PBEsol gives Ti5Co6Ni (Immm) (+2.25% [010]/[100] shear strain) a density of states within about 0.4 eV of the Fermi level of 0.807 states/eV per atom, an energy relative to the unstrained cell of 1.372 meV/atom and a shear stress of 1.614 GPa. LDA predicts that Pt4SeS5Te2 (P1) has a density of states within about 0.4 eV of the Fermi level of 0.259 states/eV per atom. MS1 gives C2H6Cu (P21/c) a density of states within about 0.4 eV of the Fermi level of 0.086 states/eV per atom. WC gives TiCoSi (Pnma) (+2% uniaxial strain along [100], other dimensions held) a density of states within about 0.4 eV of the Fermi level of 0.762 states/eV per atom. HSE06 gives VNiAs (Pnma) (+3% strain along the [100] axis, no transverse cell relaxation) a density of states within about 0.4 eV of the Fermi level of 0.292 states/eV per atom, an energy relative to the unstrained cell of 10.28 meV/atom and a uniaxial stress, positive in tension of 8.268 GPa. BEEF-vdW predicts that FeCo4Ni8 (C2/m) (pressure: 2 GPa) has a density of states within about 0.4 eV of the Fermi level of 1.092 states/eV per atom, a spin polarisation near the Fermi level of -67.35 % and a largest spin moment on one atom of 2.641 μB. N12 gives TaMo3Ru10Co2 (I4/mmm) (pressure: 2.5 GPa) a density of states within about 0.4 eV of the Fermi level of 1.011 states/eV per atom. LDA+U predicts that CuSnF6 (P-31c) (remark: doubtful: the average over energy may be far from the value at the Fermi level itself, and can even change the other way) has a density of states within about 0.4 eV of the Fermi level of 0.324 states/eV per atom. r2SCAN predicts that In3AsSb2 (P-3m1) (P3m1 ordered phase, 17% dissimilar pairs) (remark: doubtful: a label or description may not fit the structure that was computed) has a density of states within about 0.4 eV of the Fermi level of 0.497 states/eV per atom and an energy relative to the P-3m1 order with 33% unlike pairs of -1.047 meV/atom. AM05 predicts that PdPt3Ge8 (Pm-3m) has a density of states within about 0.4 eV of the Fermi level of 0.467 states/eV per atom. vdW-DF3-opt1 predicts that Sc4CoRu3C8 (I-42m) has a density of states within about 0.4 eV of the Fermi level of 0.436 states/eV per atom. r2SCAN gives MoCu3S4 (Ima2) a density of states within about 0.4 eV of the Fermi level of 0.380 states/eV per atom and an energy relative to the P-43m order of 128.6 meV/atom. r2SCAN predicts that Sc5TiRu8In2 (P2/m) has a density of states within about 0.4 eV of the Fermi level of 0.760 states/eV per atom, a shear modulus (Hill average) of 73.50 GPa, a Young's modulus (Hill average) of 192.3 GPa, a Poisson's ratio (Hill average) of 0.308, a longitudinal speed of sound in a polycrystal of 5.595 km/s and a transverse speed of sound in a polycrystal of 2.945 km/s. rVV10 gives VMnSe5 (P21/m) (cell parameters taken from NbMnSe5) a density of states within about 0.4 eV of the Fermi level of 0.516 states/eV per atom, a spin polarisation near the Fermi level of 47.19 % and a largest spin moment on one atom of 3.161 μB. v2-sregTM predicts that AgCr4MnSe8 (F-43m) (ε_biax = -2.4% in the (001) plane, all other strains zero) has a density of states within about 0.4 eV of the Fermi level of 0.233 states/eV per atom, a spin polarisation near the Fermi level of 90.58 % and a largest spin moment on one atom of 4.015 μB. PBEsol predicts that ScMn2B6 (Immm) (spins alternating (110) planes) has a density of states within about 0.4 eV of the Fermi level of 0.472 states/eV per atom, a largest spin moment on one atom of 0.000 μB and an energy relative to the ferromagnetic start of 15.53 meV per Mn atom.